First-principles data

| Crystal | Space group | Case | Theory | Remark | Result |
|---|---|---|---|---|---|
| gas-phase ion-pair formation e⁻ + CH2=C=O → CH2C⁺ + O⁻ + e⁻ | - | parent molecule: ketene | r2SCAN-D4//ωB97X-D3(BJ) | not checked against measurements | thermochemical onset at 0 K 17.23 eV |
| one Ga atom on free-standing monolayer 1H-MoS2 with two S vacancies, one in each face and as close as they can be | - | - | HSE06+rVV10 on r2SCAN+rVV10 geometries | not checked against measurements | barrier to cross the sheet from its landing position 2.71 eV |
| InGaZnO4 | P2/m | Al on Ga's site next to a vacancy of Ga, Ga and Zn ordered in rows, charge -3, atom: Ga with 5 O at 1.87 to 2.02 Å, 3.0 Å from the defect | PBEsol ΔSCF on r2SCAN geometries | such values missed their lab check, which had only other elements | E_B(Ga 2p) − E_B(Ga 2p, perfect crystal) -1.31 eV |
| detachment of one carbon atom from a C4* star to form CCC* and C* on Mo(110) | - | star-C4: three bare carbon atoms around a fourth | RPBE//rev-vdW-DF2 | not checked against measurements | ΔE_rxn (species adsorbed separately) -1.46 eV |
| amorphous indium gallium zinc oxide with an atomic ratio of In:Ga:Zn = 2:2:1 | - | In atom (bonded to 6 O at 2.16 to 2.34 Å), quenched structure 5, no defects | LAK on r2SCAN geometries | such values missed their lab check, which had only other elements; a learned potential made the glass | ¹¹⁵In quadrupole coupling C_Q (eQV_zz/h) 134 MHz |
| the aqueous conversion of [As(C6H4O2)(OH)4]⁻ (octahedral, singlet, ligand bound by 2 phenolic O) to [AsO2(C6H5O2)(OH)]⁻ (tetrahedral, singlet, ligand bound by 1 phenolic O, protonated at phenolic O) | - | balanced by liquid water; ligand, in any protonation state: catecholate | LC-ωPBE-D3(BJ)/SMD//B3LYP-D4 with no outer waters | not checked against measurements | standard Gibbs free energy change at 25 °C 10.9 kJ/mol |
| conversion of adsorbed IrCl₃ and adsorbed boron into adsorbed IrCl₂ and adsorbed BCl on Ir(111) | - | - | optB88-vdW//rev-vdW-DF2 | the same calculation in rev-vdW-DF2 missed its lab check | ΔE‡ from the separately adsorbed reactants 0.59 eV |
| (202̄5) twin grain boundary in WC-structured TaN | - | - | r2SCAN + Landauer transport | this method missed its lab check on pure metals' clean boundaries; sensitive to the cell, as the crystal has few channels | ASR (area-specific resistance) 87.0 fΩ m²; mean electron reflectivity 69.1 %; Landauer–Büttiker conductance per unit area 0.007941 ×10¹⁵ S/m² |
| amorphous In-Ga-Zn oxide (In:Ga:Zn = 3:1:1) | - | O atom (bonded to 2 In, 1 Ga and 1 Zn; 3.11 Å from the defect) at an O vacancy holding one H (charge -1; as H on metal; the missing O was bonded to 2 In and 2 Zn; nearest metals Zn at 2.0 Å, In at 2.3 Å, In at 2.4 Å, Ga at 2.5 Å and Zn at 2.6 Å) | LAK on r2SCAN geometries | such values missed their lab check; a learned potential made the glass; it may ionize in a larger cell; metals trap two of the electrons, and in HSE06 such forms are almost never as stable as charge +1 | electric quadrupole coupling constant C_Q of the O-17 nucleus 2.78 MHz |
| surface reaction N₂(ad) → 2 N(ad) on Ru(0001) with coadsorbed NH (9.8 nm⁻²) | - | in-plane cell area 1.02 nm² | rev-vdW-DF2 | the barrier may be too high, as the path starts above the reactants' lowest state; the layer rearranges into a higher form than its reference, and a lower one may exist | breaking N–N bond length in the transition state 1.79 angstrom; imaginary frequency of the transition state (magnitude, rigid slab) 574 cm-1; Q_ads^TS (Bader, net) -1.26 e; ZPE correction to the forward barrier -0.06 eV |
| reaction TiCl* + H* → Ti* + HCl* on Si-terminated C49-TiSi2(021) (axes a < c < b) | - | - | harmonic transition-state theory on rev-vdW-DF2 | this method missed its lab check on barriers | log10 of the site-normalized forward rate constant in s⁻¹ at unit coverages, 200 °C -12.8; log10 of the site-normalized forward rate constant in s⁻¹ at unit coverages, 300 °C -8.3; log10 of the site-normalized forward rate constant in s⁻¹ at unit coverages, 400 °C -5.0; log10 k_b (s⁻¹ per site, unit coverages) at 300 °C 11.5 |
| OH-terminated amorphous Al₂O₃ (7.2 OH nm⁻²) | - | reaction [C2H3O2]* + MoO2Cl2 → Cl* + [C2H3O2]MoO2Cl* at a full inhibitor layer of acetic acid (bound by AcOH + OH* → C2H3O2* + H2O; 5.4 per nm²), less one molecule per cell,, A = 1.11 nm² per cell | ωB97M-V//r2SCAN+rVV10 | not checked against measurements; one patch of a glass that a learned potential made; the reference layer relaxed to a lower form; the slab has a lower form | transition-state energy relative to the separated reactants 0.23 eV; energy barrier with respect to the adsorbed state 1.42 eV; reaction energy before product desorption, relative to the separated reactants -0.25 eV |
| gaseous AsF3⁻ | - | doublet, anion of: arsenic trifluoride | ωB97X-D3(BJ) | - | ZPVE 0.129 eV |
| InP | F-43m | Bi on P's site at the coherent twin boundary on (111), a rotation twin, charge 0, relative to its site in the bulk | r2SCAN (VASP) | not checked against measurements | segregation energy in a hexagonally stacked layer 1.3 Å from the fault centre towards the cation face -0.009 eV; segregation energy E_seg (negative if favorable) in locally cubic stacking, 2.1 Å from the fault center on the anion-face side 0.001 eV; site energy ΔE in a cubic stacking environment, 4.7 Å from the centre of the planar defect towards the cation-terminated face -0.001 eV; segregation energy E_seg (negative if favorable) in locally cubic stacking, 5.6 Å from the fault center on the anion-face side 0.000 eV |
| aqueous conversion of [Y(C2H5O7P2)(OH)(H2O)6]⁻ (dodecahedral, singlet, ligand bound by 1 phosphoryl O, protonated at alcohol O and phosphoryl O) to [Y(C2H5O7P2)(OH)(H2O)4]⁻ (dodecahedral, singlet, ligand bound by 3 phosphoryl O, protonated at alcohol O and phosphoryl O) | - | balanced by liquid water; ligand, in any protonation state: 1-hydroxyethane-1,1-diphosphonate | PBE0-D3(BJ)/SMD//B3LYP-D4 with no outer waters | not checked against measurements | standard Gibbs free energy change at 25 °C -14.5 kJ/mol |
| elementary step SiH₃OC(CH₃)(CHC(CH₃)(O))(ads) → acac(ads) + SiH₃(ads) on the Rh(211) surface | - | acac: acetylacetonate | harmonic transition-state theory on optB88-vdW//rev-vdW-DF2 | the same calculation in rev-vdW-DF2 missed its lab check on barriers; a lower, chelated state may have been missed; the path may rise further; it probably has a faster way to split; only an estimate, as no saddle converged; further bonds break past the saddle | decadic logarithm of the forward rate coefficient in s⁻¹ at 200 °C 11.7; decadic logarithm of the forward rate coefficient in s⁻¹ at 300 °C 11.9; decadic logarithm of the forward rate coefficient in s⁻¹ at 400 °C 12.1 |